When Au3GaBi2 (I4/mmm) (lattice parameters set to Au3SnBi2 values) is calculated with HSE06 (remark: doubtful), the DOS within ~0.2 eV of EF is 0.415 states/eV per atom.
We ran LDA (VWN) on ordered W0.5Mo0.5Pt (I4/mmm) (remark: doubtful: it includes the strain energy of another functional's geometry) and found that its relative total energy (Pmm2 phase taken as zero) is 64.80 meV/atom.
When GeSi6C (P3m1) is calculated with PET-OMat-S (machine-learned potential), the frequency of the lowest Γ-point optical mode (negative values denote imaginary frequencies) is 75.57 cm-1.
When LiScIrAs (F-43m) is calculated with PBEsol, the volume per atom is 15 Å³ per atom.
We ran SCAN+rVV10 on Al6PAs2Sb3 (P3m1) ((0001) in-plane biaxial strain of -0.75%) and found that its volume per atom is 25 Å³ per atom.
We ran PET-OMAD-S (machine-learned potential) on MgAg2GeS4 (P-42m) and found that its elastic tensor component C44 is 26.98 GPa, its ν (Hill average) is 0.362, its polycrystalline longitudinal sound velocity is 4.567 km/s, its vt (polycrystal) is 2.124 km/s and its θD from the mean sound velocity is 255.0 K.
When YPtP2 (I-4m2) is calculated with r2SCAN, the computed band gap Eg is 0.0 eV.
When Mg2Zn5S7 (R3m) is calculated with r2SCAN, the computed minimum direct band gap is 2.848 eV.
We ran r2SCAN on Na2PbSnCl6 (R3) and found that its frequency of the lowest Γ-point optical mode (negative values denote imaginary frequencies) is 52.39 cm-1, its average high-frequency dielectric constant is 3.361, its direction-averaged n(0) is 1.833 and its birefringence (ne − no) is -0.005.
We ran PET-OMat-S (machine-learned potential) on La4SnGe3 (Cm) (-3% biaxial strain in the (010) plane) and found that its volume per atom is 28 Å³ per atom.
When Sc3InS (Pm-3m) is calculated with PBEsol, the DOS within ~0.2 eV of EF is 0.526 states/eV per atom, the G_VRH is 51.12 GPa, the Hill-averaged Young's modulus is 127.2 GPa, the elastic tensor component C11 is 210.7 GPa, the elastic tensor component C12 is 18.97 GPa and the elastic tensor component C44 is 32.62 GPa.
We ran HSE06 on molybdenum diphosphide (C2/m) and found that its frequency of the lowest Γ-point optical mode (negative values denote imaginary frequencies) is 193.8 cm-1.